Simulation summary

Task: estimate the revPBE result for SnSiO3 (space group Pm-3m).
Answer: lowest optical phonon at the zone centre (negative if imaginary) 83.66 cm⁻¹

Q: What does MACE-MPA-0+D3(BJ) (machine-learned potential) give for lanthanum scandium oxide (space group P-3m1)?
A: The lowest optical phonon at the zone centre (negative if imaginary) is 73.88 cm⁻¹.

Q: What does PET-OMat-S (machine-learned potential) give for PdAgSn8 (space group C222)?
A: The lowest optical phonon at the zone centre (negative if imaginary) is 25.83 cm⁻¹.

Task: estimate the GGA-PBE result for caesium peroxide (space group Immm) (under 1 GPa).
Answer: lowest optical phonon at the zone centre (negative if imaginary) 67.46 cm⁻¹

Task: estimate the GFN1-xTB (tight binding) result for hcp palladium ([1-100]–[0001] shear strain: +4.5%).
Answer: lowest optical phonon at the zone centre (negative if imaginary) 57.24 cm⁻¹

Q: What does SevenNet-0+D3(BJ) (machine-learned potential) give for wurtzite GaP (space group P63mc) (+1% uniaxial strain along [11-20], other dimensions held)?
A: The lowest optical phonon at the zone centre (negative if imaginary) is 78.13 cm⁻¹.

Q: What does MACE-MPA-0 (machine-learned potential) give for HfVCSi (space group R3m)?
A: The lowest optical phonon at the zone centre (negative if imaginary) is 129.6 cm⁻¹.

Task: estimate the GGA-PBEsol result for Al2CoCu (space group P4/mmm).
Answer: lowest optical phonon at the zone centre (negative if imaginary) 156.2 cm⁻¹

Task: estimate the GGA-PBE result for HgZnSTe (space group P-4m2).
Answer: lowest optical phonon at the zone centre (negative if imaginary) 14.02 cm⁻¹

Q: What does GGA-PBEsol give for rutile titania (space group P42/mnm) ((100)-plane biaxial strain: +1.2%)?
A: The lowest optical phonon at the zone centre (negative if imaginary) is -53.92 cm⁻¹, the mean electronic relative permittivity is 8.043 and the long-wavelength refractive index (mean over directions) is 2.836.
As measured, unstrained TiO2 (rutile, P42/mnm) has an electronic permittivity of 7 and a refractive index of 2.76 (average).

Task: estimate the r²SCAN result for InGa2P3 (space group I-4m2) (under uniaxial strain of -3.6% in the [100] direction).
Answer: lowest optical phonon at the zone centre (negative if imaginary) 74.96 cm⁻¹, mean electronic relative permittivity 9.480 and long-wavelength refractive index (mean over directions) 3.079

Task: estimate the GFN1-xTB (tight binding) result for germanium (space group Ia-3) (under 1 GPa).
Answer: lowest optical phonon at the zone centre (negative if imaginary) 73.85 cm⁻¹

Q: What does GGA-PBE give for a freestanding sheet of ZrSnSe4 (with the lattice vectors of ZrSnS4)?
A: The lowest optical phonon at the zone centre (negative if imaginary) is 26.76 cm⁻¹.

Task: estimate the PET-OMat-S (machine-learned potential) result for P2MoO8 (space group Pnnm).
Answer: lowest optical phonon at the zone centre (negative if imaginary) 62.45 cm⁻¹

Q: What does GGA-PBEsol give for stannite Cu2HgGeS4 ((001)-plane biaxial strain: +2.25%)?
A: The lowest optical phonon at the zone centre (negative if imaginary) is 43.46 cm⁻¹.

Q: What does GFN1-xTB (tight binding) give for SnSi3 (space group P-4m2)?
A: The lowest optical phonon at the zone centre (negative if imaginary) is 73.90 cm⁻¹.

Q: What does GGA-PBEsol give for KLiBi2O6 (space group R32) (with the lattice vectors of KLiNb2O6)?
A: The lowest optical phonon at the zone centre (negative if imaginary) is -209.0 cm⁻¹.

Task: estimate the PET-OMat-S+D3(BJ) (machine-learned potential) result for ZB indium(III) phosphide (under biaxial strain of +2% in the (001) plane, other dimensions fixed).
Answer: lowest optical phonon at the zone centre (negative if imaginary) 280.2 cm⁻¹

Task: estimate the PET-OMat-S (machine-learned potential) result for Mo6PtAl (space group Pm-3).
Answer: lowest optical phonon at the zone centre (negative if imaginary) 103.2 cm⁻¹

Q: What does GGA-PBEsol give for wurtzite lithium bromide?
A: The lowest optical phonon at the zone centre (negative if imaginary) is 43.17 cm⁻¹, the mean electronic relative permittivity is 2.845, the long-wavelength refractive index (mean over directions) is 1.687 and the birefringence (extraordinary less ordinary index) is 0.013.
In experiments on LiBr (Fm-3m), the electronic permittivity is 3.16 (square of refractive index). In experiments on LiBr (cubic, Fm-3m), the refractive index is 1.781 (at 750 nm).

Q: What does GGA-PBEsol give for corundum-type indium sesquioxide (space group R-3c)?
A: The lowest optical phonon at the zone centre (negative if imaginary) is 121.8 cm⁻¹.

Task: estimate the PET-OMat-S (machine-learned potential) result for Fe2CoPdB2 (space group Pma2).
Answer: lowest optical phonon at the zone centre (negative if imaginary) -161.4 cm⁻¹

Task: estimate the SevenNet-l3i5 (machine-learned potential) result for barium aluminum tantalate (space group P4/mmm).
Answer: lowest optical phonon at the zone centre (negative if imaginary) 91.81 cm⁻¹

Q: What does GGA-PBEsol give for zirconium titanate (space group C2/m) ((010)-plane biaxial strain: -0.75%)?
A: The lowest optical phonon at the zone centre (negative if imaginary) is 102.2 cm⁻¹.